DFT results

ligand-exchange intermediate for RhCl3(g) + BH3(g) → RhHCl2(g) + BH2Cl(g), spin singlet, original and newly formed bonds coexisting / ωB97X-D3(BJ) / rhodium–boron interatomic distance for the additional bond joining the reactants 2.03 Å / Mayer bond order (MBO) of the additional Rh–B bond linking the reactants 0.49 / rhodium–hydrogen interatomic distance for the additional bond joining the reactants 1.81 Å / Mayer bond order (MBO) of the additional Rh–H bond linking the reactants 0.29 / Hirshfeld group charge Q of the atoms originating from the first reactant 0.03 e